Simulation summary

hybrid DFT (HSE06) predicts that TlTiSbO6 in P312 (temperature: 300) has a lattice thermal conductivity in its best direction at 300 K by the Boltzmann equation in HSE06 of 5.80 W/(m K), a mean lattice thermal conductivity with one isotope of each element at 300 K by the Boltzmann equation in HSE06 of 5.53 W/(m K), a share of the heat-carrying phonons' scattering that is by four-phonon collisions at 300 K by the Boltzmann equation in HSE06 of 5.5 %, a free path beyond which half of the heat is carried at 300 K by the Boltzmann equation in HSE06 of 29.0 nm, a lattice thermal conductivity along a at 300 K by the Boltzmann equation in HSE06 of 5.80 W/(m K) and a lattice thermal conductivity along b at 300 K by the Boltzmann equation in HSE06 of 5.80 W/(m K).
DFT (r2SCAN) gives Y2NS in No. 166 a shear modulus of 85 GPa and a Young's modulus of 207 GPa.
DFT (r2SCAN) predicts that the (100) surface of platinum vanadium oxide (PtVO4) in No. 109 has a surface energy of 0.80 J/m2.
anisotropic Eliashberg theory in r²SCAN predicts that molybdenum zinc silicide (Mo6ZnSi) in No. 200 has a superconducting temperature by anisotropic Eliashberg theory in r2SCAN, with any correction for spin-orbit coupling of 0.5 K.